Relaxed structures from a DFT study of amorphous Ti24W36N40; melt-quenched

They can include metastable forms, forms that only their symmetry keeps from distorting, and reference structures, such as a clean host or a free molecule. Many lattices were held, and may come from another functional. Learned potentials proposed many of the starting structures, and made any amorphous part.

A cell of the glass (56 N, 34 Ti and 50 W atoms), relaxed in PBEsol with its volume free:
140
Lattice="11.8993 0 0 0 11.8993 0 0 0 11.8993" pbc="T T T"
Ti 7.162 10.778 0.031
W 11.833 1.358 0.11
N 7.62 2.522 0.17
N 9.341 5.457 0.224
N 10.206 2.635 0.409
N 0.484 5.025 0.468
N 5.605 7.083 0.489
N 9.052 10.788 0.468
W 4.541 11.013 0.583
Ti 2.315 6.048 0.767
W 4.459 3.598 0.895
Ti 10.949 6.332 0.862
Ti 8.001 6.816 0.895
Ti 8.723 3.823 1.05
Ti 6.151 1.539 1.08
N 0.928 7.554 1.201
N 9.755 7.986 1.443
W 2.681 8.701 1.374
N 4.007 1.363 1.536
W 5.744 8.812 1.485
W 1.62 11.307 1.549
W 10.548 11.499 1.566
N 2.63 4.05 1.708
Ti 11.587 9.024 1.756
N 7.321 5.112 1.931
W 8.479 9.622 2.202
Ti 5.69 6.106 2.317
W 2.08 1.94 2.359
W 10.639 2.311 2.369
Ti 0.635 4.343 2.362
N 3.163 6.824 2.426
N 7.336 7.834 2.567
N 0.066 10.842 2.83
W 6.422 11.329 2.79
N 11.228 5.76 2.861
N 8.779 3.088 2.957
W 6.605 3.558 2.969
N 6.599 1.469 3.065
W 4.009 10.298 3.141
W 8.701 0.75 3.218
Ti 1.089 6.965 3.196
Ti 3.403 4.907 3.289
Ti 9.931 7.17 3.355
W 4.447 1.465 3.536
N 0.341 2.672 3.615
N 11.375 8.396 3.79
N 5.394 4.982 3.922
W 1.351 9.645 3.86
W 3.877 7.889 3.965
W 0.099 0.643 4.055
W 6.446 8.698 4.137
N 1.548 5.055 4.17
W 10.379 10.216 4.188
Ti 8.541 4.272 4.844
N 1.898 7.937 4.831
Ti 2.566 11.826 4.764
W 2.098 3.033 4.87
Ti 11.412 5.027 4.921
N 9.541 5.987 4.877
W 8.008 10.752 4.933
W 6.713 1.429 5.135
W 4.918 3.531 5.212
W 5.338 10.847 5.309
Ti 5.771 6.091 5.603
Ti 2.379 6.185 5.707
N 7.061 7.624 5.658
N 9.887 3.442 5.85
N 4.139 7.37 5.927
Ti 11.65 8.152 5.873
N 11.401 1.039 6.067
Ti 9.351 1.263 6.076
N 0.226 6.263 6.228
Ti 2.69 9.228 6.218
W 0.091 10.887 6.221
N 7.475 5.024 6.308
W 4.185 1.124 6.42
N 3.586 11.019 6.355
Ti 8.64 6.73 6.469
W 1.418 1.476 6.762
N 7.587 2.057 6.943
W 9.463 10.013 6.893
N 5.241 4.384 7.01
W 6.715 9.124 7.024
W 11.256 3.06 7.181
N 10.065 8.104 7.182
W 3.295 3.695 7.434
N 0.807 9.12 7.36
Ti 7.169 0.01 7.546
Ti 8.552 3.823 7.718
W 0.938 5.248 7.724
N 2.964 5.715 7.653
N 9.274 0.003 7.785
W 5.854 2.607 7.926
W 4.322 7.437 7.893
Ti 4.418 10.466 8.081
N 5.25 0.494 8.22
Ti 6.469 5.504 8.228
N 8.664 5.846 8.247
W 11.079 0.719 8.332
N 6.266 7.618 8.336
W 1.332 10.937 8.375
N 7.75 9.977 8.48
N 11.362 4.302 8.776
W 2.152 8.445 8.817
N 1.218 0.993 8.88
W 3.241 1 8.891
Ti 11.154 8.188 8.868
W 1.298 2.989 9.125
N 0.981 6.816 9.199
N 3.993 9.085 9.442
Ti 9.009 11.069 9.586
W 2.891 5.746 9.718
N 8.695 3.635 9.753
N 10.386 9.701 9.847
Ti 6.886 8.669 9.886
Ti 10.424 2.878 9.985
W 3.97 3.341 10.061
Ti 8.735 5.712 10.141
W 5.732 0.811 10.193
N 6.802 5.427 10.242
N 10.443 0.803 10.275
N 7.555 0.194 10.405
W 6.779 3.446 10.43
Ti 0.118 5.372 10.399
N 4.02 11.77 10.548
W 2.567 10.342 10.649
N 10.907 7.15 10.723
N 0.243 3.051 10.834
N 8.134 7.622 10.89
W 11.857 10.541 10.946
W 0.94 7.982 11.091
W 5.095 5.553 11.232
W 4.139 8.107 11.203
N 5.24 2.347 11.352
Ti 9.692 8.687 11.43
N 5.697 9.517 11.385
N 1.424 11.895 11.46
Ti 3.009 1.198 11.73
Ti 8.959 1.083 11.763
W 1.867 3.616 11.776

A cell of the glass (56 N, 34 Ti and 50 W atoms), relaxed in PBEsol with its volume free:
140
Lattice="11.8951 0 0 0 11.8951 0 0 0 11.8951" pbc="T T T"
W 11.829 1.35 0.123
N 7.569 2.494 0.18
N 9.318 5.425 0.266
N 10.169 2.6 0.383
N 9.06 10.766 0.393
N 0.472 4.991 0.489
N 5.645 7.07 0.468
W 4.539 10.865 0.487
Ti 2.311 6.034 0.752
W 4.461 3.654 0.905
Ti 10.924 6.302 0.886
Ti 8.001 6.803 0.921
Ti 6.072 1.505 1.085
Ti 8.688 3.789 1.057
N 0.921 7.547 1.188
W 2.67 8.688 1.358
N 9.749 7.975 1.463
W 5.78 8.79 1.465
N 3.992 1.614 1.636
W 1.609 11.333 1.553
W 10.514 11.478 1.55
N 2.62 4.082 1.705
Ti 11.587 9.021 1.744
N 7.317 5.106 1.957
W 8.474 9.621 2.177
W 2.061 1.933 2.349
Ti 5.661 6.085 2.287
W 10.622 2.311 2.355
Ti 0.622 4.345 2.377
N 3.157 6.831 2.406
N 7.356 7.835 2.601
N 0.054 10.853 2.822
W 6.386 11.321 2.764
N 11.232 5.777 2.895
N 8.759 3.054 2.964
W 6.601 3.557 2.989
N 6.584 1.47 3.077
W 4.01 10.315 3.118
W 8.67 0.73 3.185
Ti 1.097 6.976 3.192
Ti 3.403 4.929 3.286
Ti 9.919 7.198 3.373
W 4.476 1.512 3.585
N 0.327 2.683 3.611
N 11.381 8.418 3.799
W 1.359 9.665 3.836
N 5.392 5.008 3.929
W 3.898 7.898 3.938
W 0.109 0.659 4.035
W 6.455 8.723 4.143
N 1.55 5.072 4.172
W 10.364 10.237 4.185
N 1.922 7.969 4.81
Ti 2.566 11.852 4.761
W 2.094 3.07 4.862
Ti 8.516 4.281 4.861
Ti 11.4 5.043 4.918
N 9.52 5.974 4.863
W 7.982 10.775 4.949
W 6.733 1.412 5.167
W 4.93 3.56 5.223
W 5.322 10.878 5.345
Ti 5.756 6.115 5.618
Ti 2.373 6.207 5.708
N 7.055 7.634 5.667
N 9.841 3.431 5.867
N 4.145 7.388 5.922
Ti 11.726 8.196 5.865
N 11.39 1.071 6.061
Ti 9.329 1.233 6.122
N 0.229 6.288 6.193
Ti 2.848 9.225 6.159
W 0.106 10.919 6.19
W 4.17 1.175 6.41
N 7.491 5.039 6.351
N 3.565 11.068 6.415
Ti 8.654 6.743 6.465
W 1.41 1.523 6.748
W 9.486 9.994 6.872
N 7.579 2.031 7.004
N 5.242 4.417 7.031
W 6.707 9.136 7.04
N 10.112 8.102 7.114
W 11.239 3.067 7.165
N 0.916 9.276 7.246
W 3.291 3.726 7.415
Ti 8.559 3.825 7.729
W 0.902 5.264 7.708
N 2.94 5.743 7.651
Ti 7.202 11.874 7.767
N 9.341 11.85 7.793
W 5.848 2.635 7.938
W 4.271 7.452 7.917
N 5.25 0.572 8.219
Ti 6.494 5.534 8.229
Ti 4.383 10.511 8.196
W 11.141 0.698 8.324
N 8.739 5.911 8.278
N 6.227 7.627 8.326
W 1.44 11.005 8.319
N 7.86 9.876 8.456
W 2.041 8.443 8.74
N 11.333 4.297 8.783
N 1.27 1.037 8.884
W 3.276 1.086 8.896
Ti 10.952 7.886 8.951
W 1.28 3.033 9.095
N 0.879 6.811 9.172
N 3.897 9.028 9.425
Ti 9.105 11 9.597
W 2.822 5.744 9.705
N 8.684 3.59 9.767
N 10.449 9.561 9.796
Ti 6.96 8.621 9.872
Ti 10.425 2.82 9.974
W 3.955 3.374 10.067
N 7.535 0.109 10.151
W 5.705 0.766 10.249
N 6.814 5.419 10.226
Ti 8.756 5.671 10.173
N 10.519 0.692 10.296
W 6.756 3.441 10.444
Ti 0.107 5.319 10.429
N 3.995 11.655 10.43
W 2.448 10.281 10.683
N 0.249 3.007 10.818
N 10.877 7.059 10.816
N 8.168 7.581 10.911
W 11.773 10.674 10.89
W 0.922 7.921 11.06
W 5.089 5.574 11.187
W 4.15 8.087 11.178
N 5.744 9.454 11.304
N 5.188 2.356 11.36
N 1.467 0.039 11.465
Ti 9.709 8.689 11.457
Ti 8.898 1.078 11.718
Ti 3.154 1.174 11.776
W 1.854 3.573 11.788
Ti 7.166 10.768 11.855

A cell of the glass (56 N, 34 Ti and 50 W atoms), relaxed in PBEsol with its volume free:
140
Lattice="11.8865 0 0 0 11.8865 0 0 0 11.8865" pbc="T T T"
Ti 11.318 7.89 0.012
Ti 11.462 0.556 0.15
N 9.583 4.36 0.336
Ti 11.719 4.406 0.358
W 4.924 0.112 0.506
W 2.908 4.216 0.455
N 3.582 7.898 0.494
N 11.675 10.115 0.563
N 9.581 0.357 0.841
W 5.568 7.425 0.763
W 9.613 10.136 0.76
Ti 9.478 2.466 0.949
Ti 1.888 6.8 0.935
W 8.402 7.688 0.902
W 7.701 5.034 1.047
W 2.402 1.526 1.105
Ti 1.684 10.673 1.069
N 7.482 2.07 1.37
N 11.872 6.297 1.363
N 3.819 10.492 1.414
W 7.632 11.807 1.509
N 7.662 9.66 1.633
N 1.524 3.428 1.691
N 4.438 4.506 1.66
N 10.156 8.395 1.707
N 0.655 0.616 1.781
Ti 5.547 2.743 1.812
Ti 3.315 8.688 2.278
Ti 5.701 9.993 2.339
N 8.465 6.486 2.57
N 5.262 7.793 2.692
Ti 0.234 2.45 2.775
W 0.976 5.136 2.798
Ti 10.505 6.685 2.774
Ti 11.403 9.548 2.769
W 3.875 0.091 2.929
Ti 10.045 0.431 2.915
N 10.151 2.518 2.883
N 6.766 4.249 2.92
N 2.384 6.747 2.904
N 1.527 9.688 2.887
Ti 5.263 5.587 3.046
Ti 3.162 3.347 3.105
W 8.151 2.752 3.243
Ti 7.171 7.846 3.5
Ti 1.093 0.084 3.644
N 8.223 0.44 3.591
N 4.579 1.985 3.622
N 4.267 10.054 3.791
W 6.241 0.748 3.867
N 11.11 11.083 3.917
N 1.692 1.966 4.068
W 8.126 5.309 4.136
W 1.23 7.904 4.086
W 10.414 4.016 4.284
N 11.072 7.938 4.288
N 7.793 9.358 4.509
W 4.573 8.133 4.602
Ti 5.844 3.27 4.69
N 4.509 4.743 4.788
W 2.677 5.678 4.751
W 2.495 10.106 4.768
W 1.237 3.563 5.15
Ti 3.293 1.52 5.293
Ti 9.485 8.504 5.294
N 7.721 6.998 5.375
W 5.018 10.841 5.505
W 7.753 11.101 5.499
N 1.254 11.463 5.604
W 8.483 1.788 5.7
N 1.388 6.933 5.788
W 5.864 6.036 5.881
N 9.739 10.316 5.948
W 11.14 11.694 5.907
Ti 11.447 6.333 5.967
N 11.369 4.22 6.051
N 3.923 6.932 6.082
W 6.595 8.714 6.163
N 10.35 1.416 6.611
N 4.16 0.365 6.65
W 5.989 1.27 6.803
N 2.18 2.572 6.765
W 3.966 3.981 6.757
W 7.097 3.883 6.995
N 10.087 7.654 6.951
W 3.516 8.784 6.979
N 7.868 0.41 7.182
Ti 1.504 10.562 7.333
Ti 10.04 3.339 7.354
Ti 8.247 6.632 7.373
W 2.292 6.421 7.518
N 8.782 4.812 7.608
N 6.283 7.284 7.594
W 0.96 4.024 7.697
N 1.672 8.593 7.748
Ti 10.18 9.747 7.828
N 11.602 11.028 7.849
N 0.245 5.945 8.045
W 3.514 1.664 8.134
W 4.316 10.888 8.23
W 7.327 10.66 8.392
Ti 10.757 0.787 8.647
W 5.239 5.715 8.578
N 2.477 11.66 8.558
W 7.956 1.782 8.698
Ti 10.67 7.12 8.734
N 3.772 7.279 8.711
N 11.321 2.915 8.806
W 5.582 3.13 8.961
W 5.292 8.633 9.111
N 9.244 10.87 9.133
N 8.818 6.715 9.388
W 7.891 4.623 9.501
W 2.949 4.187 9.566
Ti 2.281 8.633 9.565
N 11.108 8.76 9.628
N 7.185 8.966 9.682
W 5.814 0.399 9.832
N 2.564 2.185 9.788
W 0.807 5.875 9.987
N 0.301 0.459 10.126
Ti 9.114 8.994 10.222
Ti 0.668 2.466 10.255
W 9.741 3.059 10.31
Ti 7.086 7.033 10.443
Ti 0.049 10.377 10.423
W 2.383 0.243 10.571
Ti 8.744 0.111 10.718
W 3.698 6.703 10.741
N 1.479 7.398 10.923
N 2.053 10.126 10.939
W 4.195 2.259 11.034
N 1.355 4.271 10.965
W 9.659 5.967 11.063
W 7.036 2.448 11.286
Ti 3.993 9.691 11.443
W 5.492 4.739 11.48
N 6.849 0.091 11.557
W 6.804 9.8 11.551
N 11.245 2.509 11.782

A cell of the glass (56 N, 34 Ti and 50 W atoms), relaxed in PBEsol with its volume free:
140
Lattice="11.9714 0 0 0 11.9714 0 0 0 11.9714" pbc="T T T"
N 11.114 1.278 0.045
W 5.342 0.533 0.099
N 10.917 4.987 0.17
N 7.524 11.969 0.195
W 7.676 2.014 0.283
W 5.374 3.53 0.252
W 1.843 7.517 0.294
N 9.492 10.079 0.45
W 8.737 8.175 0.718
W 10.411 3.113 0.805
W 5.753 8.387 0.762
Ti 9.719 0.006 0.922
W 0.925 4.668 0.937
Ti 11.273 9.43 0.932
N 8.179 6.287 1.201
N 10.63 7.64 1.405
W 2.967 2.661 1.487
W 0.37 1.177 1.704
W 7.422 4.455 1.687
N 7.32 9.04 1.77
W 1.534 10.447 1.756
Ti 10.199 5.774 1.851
N 11.567 11.259 1.9
W 3.504 8.519 2.119
Ti 7.243 11.07 2.072
Ti 4.599 5.596 2.189
N 1.342 8.263 2.153
N 5.478 11.885 2.228
Ti 3.506 0.048 2.26
N 9.362 3.779 2.306
W 5.689 2.002 2.496
N 5.166 7.531 2.603
N 0.061 5.33 2.733
N 8.932 11.957 2.747
W 8.433 1.907 2.83
Ti 7.076 7.104 2.854
Ti 1.792 6.377 3.01
N 3.238 10.176 3.164
N 3.761 1.785 3.352
W 0.65 3.521 3.481
N 7.493 5.352 3.623
N 0.149 1.526 3.702
Ti 0.012 8.389 3.708
N 3.461 5.786 3.871
W 3.312 3.754 3.97
N 7.055 10.57 4.032
W 11.85 11.392 3.96
W 6.099 3.953 4.114
Ti 5.146 10.819 4.099
W 8.998 4.21 4.177
W 2.047 1.125 4.32
N 10.318 7.584 4.313
Ti 11.295 5.85 4.729
W 2.139 10.566 4.741
Ti 8.727 11.396 4.681
Ti 10.513 1.918 4.79
N 10.984 3.876 4.769
N 0.985 6.981 4.756
Ti 4.791 7.062 4.925
N 7.456 7.525 4.89
N 5.059 9.052 5
N 0.301 9.673 5.165
W 7.506 2.084 5.293
W 4.754 1.741 5.351
Ti 7.026 9.295 5.472
N 10.558 11.921 5.512
Ti 2.33 5.654 5.668
Ti 7.235 5.674 5.69
W 9.268 7.494 5.87
N 8.974 9.589 5.905
N 4.928 11.676 5.855
N 3.28 7.455 6.09
N 7.767 0.317 6.189
Ti 1.554 8.323 6.19
W 2.252 2.829 6.312
Ti 10.785 10.179 6.41
W 9.683 4.076 6.55
W 4.818 4.356 6.533
W 0.125 0.779 6.699
N 5.647 6.361 6.706
N 2.531 10.08 6.747
N 10.531 2.179 6.837
N 10.475 6.058 6.759
Ti 4.514 9.521 6.775
W 3.104 0.07 6.896
N 1.227 4.517 6.9
N 6.439 9.943 7.381
W 6.087 0.117 7.504
Ti 9.123 0.903 7.509
N 8.088 4.9 7.476
W 6.998 3.224 7.721
W 0.026 3.18 7.799
Ti 0.205 6.024 7.79
Ti 3.977 6.685 7.774
Ti 8.417 9.444 7.916
W 4.237 2.351 7.995
N 1.171 7.898 8.018
N 8.396 7.549 8.173
Ti 6.812 6.083 8.375
N 10.403 9.823 8.389
N 7.433 1.337 8.532
N 4.299 8.508 8.537
W 2.461 4.358 8.643
Ti 2.453 9.396 8.704
Ti 9.492 5.721 8.807
W 1.757 1.346 8.903
W 11.52 11.502 8.894
Ti 11.582 8.401 9.075
Ti 5.828 9.681 9.399
N 9.724 0.128 9.534
W 4.225 0.03 9.613
N 11.919 2.507 9.62
W 5.077 4.555 9.61
N 3.431 5.862 9.622
N 11.286 6.428 9.564
N 9.671 3.93 9.79
N 7.855 9.992 9.813
W 6.087 2.042 9.901
Ti 7.769 11.939 10.141
N 0.928 0.027 10.237
Ti 11.592 4.491 10.235
N 7.986 5.974 10.221
W 7.944 7.965 10.274
Ti 10.083 1.984 10.414
Ti 4.116 7.567 10.358
Ti 9.762 10.076 10.415
W 7.853 3.967 10.52
W 3.437 2.591 10.686
N 1.881 4.102 10.742
N 6.007 8.007 10.733
N 2.401 8.61 10.664
N 11.385 8.887 10.946
W 1.041 10.127 10.875
N 5.288 10.783 10.979
W 0.832 2.405 11.433
W 11.417 6.951 11.573
W 3.276 5.293 11.717
W 6.515 6.091 11.681
W 3.623 9.945 11.747
W 2.382 0.36 11.76
